{"formula": "MgZnGeSe3S", "sg": "No. 1", "xc": "HSE", "remark": "doubtful: it includes the strain energy of another functional's geometry", "MgZnGeS4–MgZnGeSe4 mixing energy (I-4 endmembers as reference) [meV atom⁻¹]": 3.177}